DFT results

Sc₄SiTe₃ in I4/mmm, tetragonal by HSE06 hybrid DFT → computed band gap with spin-orbit coupling 0.00 eV
CuMgSn in P6₃mc, hexagonal by r2SCAN meta-GGA → states at Fermi level with spin-orbit coupling 0.46 per eV per atom
Br₅K₃Mg in I4/mcm, tetragonal by HSE06 hybrid DFT → computed band gap 4.8 eV
BaLa4Cu5O12 in P4/m by r2SCAN+U → nearest neighbours (Cu–O) 1.90 Å, nearest neighbours (La–O) 2.43 Å, nearest neighbours (Ba–O) 2.94 Å